DFT results

Ba3Cu2Zn2As4 (P-3m1) | r2SCAN+rVV10 | arithmetic mean of the phonon frequencies: 124 cm^-1 | Debye temperature from the mean lattice vibrational frequency: 239 K | largest phonon band gap: 15 cm^-1 | ZPE: 23.1 meV atom⁻¹ | c_v at 298 K: 0.274 J/(g K)
HfVO4 (P2/c) | r2SCAN+U | Hf phonon band center: 152 cm^-1 | V phonon band center: 329 cm^-1 | O phonon band center: 473 cm^-1
Gd3(BO3)2F3 (C2/c, monoclinic) | DFT (r2SCAN) | Gd phonon band center: 136 cm^-1 | B phonon band center: 892 cm^-1 | O phonon band center: 507 cm^-1 | F phonon band center: 254 cm^-1
ZrTi2Ga4 (I4/mmm, tetragonal) | DFT (r2SCAN) | Zr phonon band center: 142 cm^-1 | Ti phonon band center: 236 cm^-1 | Ga phonon band center: 162 cm^-1
Ag3(SeO4)F (P-43m, cubic) | DFT (r2SCAN) | Ag phonon band center: 69 cm^-1 | Se phonon band center: 321 cm^-1 | O phonon band center: 412 cm^-1 | F phonon band center: 180 cm^-1
Ba2SrCaSe4 (P2/m, monoclinic) | r2SCAN+rVV10 | Ba phonon band center: 91 cm^-1 | Sr phonon band center: 118 cm^-1 | Ca phonon band center: 152 cm^-1 | Se phonon band center: 117 cm^-1
KGaPH (P3m1, trigonal) | DFT (r2SCAN) | K phonon band center: 115 cm^-1 | Ga phonon band center: 166 cm^-1 | P phonon band center: 269 cm^-1 | H phonon band center: 1044 cm^-1
Pr3Au3Bi4 (I-43d, cubic) | r2SCAN+rVV10 | Pr phonon band center: 97 cm^-1 | Au phonon band center: 83 cm^-1 | Bi phonon band center: 87 cm^-1